Simulation summary

SevenNet-l3i5 (machine-learned potential) gives Al5As5GaP (space group P3m1) a volume per atom of 18.4 Å^3/atom.
revPBE+D3(BJ) gives In8S3Se3Te2 (space group P3m1) a volume per atom of 29.0 Å^3/atom.
DFT-PBEsol gives Hf4Ni7Ge6 (space group Im-3m) (+1.5% biaxial strain in the (001) plane) an average DOS within approximately ±0.4 eV of the Fermi level of 0.733 states/eV per atom, an E_strained − E_unstrained of 4.656 meV/atom and an average in-plane stress (tensile positive) of 3.585 GPa.
DFT-r2SCAN gives Ge2HfSi (space group P-4m2) a minimum optical phonon frequency ω_min at the Γ point (imaginary modes negative) of 40.19 cm-1.
MACE-MPA-0 (machine-learned potential) gives Ni4Pt2Si3 (space group Amm2) (ε_[010] = +0.5%, uniaxial) an E_strained − E_unstrained of 0.119 meV/atom and a σ_uniaxial (tensile > 0) of 0.604 GPa.
PET-OMAD-S (machine-learned potential) predicts that MoSi4TaTi2 (space group Pmm2) ((001) in-plane biaxial strain of +0.75%) has a volume per atom of 14.7 Å^3/atom.
DFT-r2SCAN gives WP (tungsten monophosphide) (space group Fm-3m) a formation energy from the elements of 0.45 eV per atom.
GFN1-xTB (tight binding) gives Al3AsP2 (space group P3m1) ((0001) in-plane biaxial strain of -2.4%) a volume per atom of 20.7 Å^3/atom.
SevenNet-l3i5 (machine-learned potential) predicts that Al2LaLuO6 (space group I-42m) ((001) in-plane biaxial strain of -2%) has an E_strained − E_unstrained of 7.684 meV/atom and an average in-plane stress (tensile positive) of -5.917 GPa.
GLLB-SC predicts that CdS (cadmium monosulfide) (space group F-43m) (fixed CdSe cell) has a calculated smallest direct gap of 1.954 eV. In the lab, unstrained CdS (sphalerite, F-43m) shows a band gap of 2.42 eV (298 K).
revTPSS predicts that AsInPSb (space group Pmm2) ((010) in-plane biaxial strain of +1.5%) has an average DOS within approximately ±0.2 eV of the Fermi level of 0.251 states/eV per atom.
DFT-PBE gives Al2GaN3 (space group P63mc) a CBM effective mass of 0.28 m_0.
DFT (LDA) predicts that AlGa2InO6 (space group Cm) has a calculated smallest direct gap of 1.928 eV.
DFT-r2SCAN predicts that SSeZn2 (space group R3m) has a formation energy from the elements of -0.90 eV per atom.
PET-MAD-S 1.6 (machine-learned potential) gives Tl3AsSe3 (thallium arsenic selenide) (space group R3m) a minimum optical phonon frequency ω_min at the Γ point (imaginary modes negative) of 25.51 cm-1.
revPBE predicts that CuGaOSe (space group R3m) (at 3 GPa) has a calculated energy gap of 0.00 eV.
WC predicts that Al4CoNiPd2 (space group I4mm) has a magnetization M of 0.06 μB/atom.
PET-MAD-S 1.6 (machine-learned potential) gives Ba2H3Hf2N3 (space group P-4m2) an isotropic shear modulus μ (Hill approximation) of 66.70 GPa, a polycrystalline Young's modulus (Hill) of 165.2 GPa, an elastic constant C11 of 193.7 GPa, an elastic constant C12 of 72.46 GPa, an elastic constant C13 of 58.22 GPa and an elastic constant C33 of 182.3 GPa.
PBE+D3(BJ) gives LuNbSe6 (space group Pm) (at 4 GPa) a volume per atom of 20.5 Å^3/atom.
DFT-PBEsol predicts that SmS (samarium(II) sulfide) (space group Fm-3m) (ε_[110] = +2%, uniaxial) has a mass density of 6.522 g/cm³, a mean NN distance of 2.843 Å, a shortest Sm nearest-neighbour distance of 2.843 Å, a d_max from Sm to its first coordination shell of 2.859 Å and a mean ε_trans of -0.520 %. Measurements on unstrained SmS (Fm-3m) find a density of 5.69 g/cm³.
PET-MAD-S 1.6+D3(BJ) (machine-learned potential) gives SiTe2 (silicon ditelluride) (space group Ibam) a minimum optical phonon frequency ω_min at the Γ point (imaginary modes negative) of 38.32 cm-1.
PET-OMat-S (machine-learned potential) gives AlRuTaTi (space group Pmmm) an isotropic shear modulus μ (Hill approximation) of 62.16 GPa, a polycrystalline Young's modulus (Hill) of 166.1 GPa, a polycrystalline Poisson's ratio ν (Hill average) of 0.336, a longitudinal sound speed in the polycrystalline material of 5.152 km/s, a polycrystalline shear wave velocity of 2.558 km/s and a Debye temperature ΘD from the average sound velocity of 342.1 K.
DFT-PBEsol gives AlGa2N3 (space group Cm) a CBM effective mass of 0.22 m_0.
HSE06@PBE predicts that Cs2Se (space group P63/mmc) (at 2 GPa) has a calculated smallest direct gap of 3.137 eV.